Simulation summary

Calculations on K2Co(HPO3)2·2H2O [C2/m] with r2SCAN+U yield a separation of the two highest valence bands in the VBM spin channel of 0.07 eV.
Calculations on Rb2TlFeF6 [P2_1/c] with r2SCAN+U yield a separation of the two highest valence bands in the VBM spin channel of 0.00 eV.
Calculations on BaNi(CO3)2 [R-3m] with r2SCAN+U yield a separation of the two highest valence bands in the VBM spin channel of 0.13 eV.
With r2SCAN+U+rVV10, we obtain for K2TlVCl6 [P-1] a separation of the two highest valence bands in the VBM spin channel of 0.04 eV.
Calculations on PbNi(SO4)2 [C2/m] with r2SCAN+U yield a separation of the two highest valence bands in the VBM spin channel of 0.05 eV.
Calculations on Gd3AlS6 [Cmc2_1] with r²SCAN yield a separation of the two highest valence bands in the VBM spin channel of 0.00 eV.
Calculations on TlCrSnBr6 [P312] with r2SCAN+U+rVV10 yield a separation of the two highest valence bands in the VBM spin channel of 0.04 eV.
With r²SCAN, we obtain for CaMnPa2O8 [Cmmm] a separation of the two highest valence bands in the VBM spin channel of 0.07 eV.
Calculations on KCu2TiCl8 [P-1] with r2SCAN+U+rVV10 yield a separation of the two highest valence bands in the VBM spin channel of 0.29 eV.
Calculations on Rb2LaUSe4 [P2/m] with r2SCAN+rVV10 yield a separation of the two highest valence bands in the VBM spin channel of 0.01 eV.
Calculations on Cs3Ca2NpSe6 [C2/m] with r2SCAN+rVV10 yield a separation of the two highest valence bands in the VBM spin channel of 0.06 eV.
With r2SCAN+rVV10, we obtain for TlS2O6F2 [P-3] a separation of the two highest valence bands in the VBM spin channel of 1.38 eV.